DFT results

Task: estimate the r2SCAN+rVV10 result for a neutral bismuth vacancy (V_{Bi}) in telluronevskite (Bi₃TeSe₂) (space group #164) (Wyckoff position 2d (1/3, 2/3, 0.29), Bi-rich conditions).
Answer: defect formation enthalpy ΔHf 1.05 eV

Q: What does DFT-r2SCAN give for a neutral copper vacancy (V_{Cu}) in Cu₂HgIn₂S₅ (space group #8) (Wyckoff 2a, (x, y, z) = (0.19, 0, 0.19), Cu-rich chemical potentials)?
A: The defect formation enthalpy ΔHf is 0.67 eV.

Q: What does DFT-r2SCAN give for a neutral silver vacancy (V_{Ag}) in delafossite silver aluminum oxide (space group #166) (at the Ag-rich extreme)?
A: The defect formation enthalpy ΔHf is 1.41 eV.

Task: estimate the DFT-r2SCAN result for a neutral N vacancy in HfZr4N (space group C2/c) (N-rich).
Answer: defect formation enthalpy ΔHf 4.03 eV

Q: What does r2SCAN+rVV10 give for a neutral tellurium vacancy (V_{Te}) in TeSe (space group #1) (Wyckoff 1a, (x, y, z) = (0, 0, 0), Te-rich chemical potentials)?
A: The defect formation enthalpy ΔHf is 1.25 eV.

Task: estimate the r2SCAN+rVV10 result for a neutral selenium vacancy (V_{Se}) in Cs₂SnSe₂S (space group #12) (Wyckoff position 4i (0.39, 0, 0.59), Se-rich limit).
Answer: defect formation enthalpy ΔHf 1.27 eV

Task: estimate the DFT-r2SCAN result for a neutral magnesium vacancy (V_{Mg}) in magnesia (MgO) (at the Mg-rich extreme).
Answer: defect formation enthalpy ΔHf 9.25 eV

Q: What does r2SCAN+U give for a neutral magnesium vacancy (Vac_{Mg}) in Mg₂VO₄ (space group #141) (at the Mg-rich extreme)?
A: The defect formation enthalpy ΔHf is 4.00 eV.